First-principles data

aqueous cleavage of the Si-O bond of Si(OH)2F-OH by HO2⁻ (keeping its O-O bond), associative pathway, 3 additional explicit waters, etchant concentration 1 mol/L | ωB97M-V/SMD//B3LYP-D4 (remark: this method missed its lab check) | electronic energy of the pre-reaction complex with respect to the separated reactants -91.0 kJ/mol | electronic energy of the first transition state (Si-O bond formation) relative to the separated reactants -63.3 kJ/mol | ΔE$_{elec}$ of the intermediate (adduct) vs. separated reactants -94.4 kJ/mol | electronic energy of TS2 (Si-O bond cleavage and H transfer) relative to the separated reactants -28.7 kJ/mol | ΔE$_{elec}$ of the product complex vs. separated reactants -66.1 kJ/mol
(111) surface of TiN with a full NH overlayer where the next nitrogen layer would lie, C atom (bonded to 3 H and C; one of 3 alike) of intact adsorbed AlEt3, adsorption density 1.08 nm⁻² | RPBE ΔSCF on r2SCAN+rVV10 geometries (remark: not checked against measurements; an idealized termination; the hole is probably overscreened in this small cell) | core-level C 1s binding-energy shift (relative to C bonded to 3 H and C in gaseous AlEt3, after adding the adsorbate-free surface's work function) -2.87 eV
monoclinic zirconium oxide, nearest-neighbor Hf$_\text{Zr}$–V$_\text{O}$ pair, charge +2, on the O site with 3 Zr at 2.05 to 2.16 Å, atom: Zr with 6 O at 2.04 to 2.22 Å, 2.3 Å from the defect | HSE06 ΔSCF on r2SCAN geometries (remark: such values missed their lab check, which had only other elements) | Zr 3d XPS chemical shift relative to the defect-free host 0.51 eV
zinc blende indium monophosphide [#216], point defect Ag$_\text{In}$, N↑ − N↓ equivalent to 1 μB at q = -1 and 0 μB at q = -2 | DD-r2SCAN (remark: such barriers missed their lab check, and real ones can be far lower) | classical barrier for electron capture at charge state -1 (configuration-coordinate diagram) 0.70 eV | Marcus activation energy for electron capture by the defect in charge state -1 0.88 eV | Marcus barrier for hole capture in charge state -2 0.70 eV